Within HSE06, SrHfNbVO8 (Cm) is found to have a highest zone-centre vibration of the computed cell of 988.1 cm⁻¹ and an energy of mixing from SrHfV2O8 and SrHfNb2O8 in the C2/m structure of 5.745 meV/atom.
Within mBEEF, Ca2CoPtN (P4/mmm) is found to have a volume of 17.6 Å³ per atom.